compound	system	theory	remark	integrated s spin density within the atom's PAW sphere [electrons]	p component of the local spin magnetization in the PAW sphere [electrons]	d component of the site-projected spin magnetisation (PAW sphere) [electrons]
amorphous InGaZnO4 (cooled at 3 K/ps)	Zn atom (neighbours O at 1.90, 1.94, 1.99 and 2.33 Å; H at 1.81 Å; nearest metal Zn at 2.78 Å; 1.81 Å from the defect) at interstitial H (charge 0; as H on metal; nearest metals Zn at 1.8 Å, Zn at 2.1 Å, In at 2.6 Å, Zn at 2.8 Å and In at 3.1 Å)	LAK on r2SCAN geometries	a learned potential made the glass; the structure isn't a minimum in HSE06; this form is never the stable one in HSE06	-0.008	0.018	0.056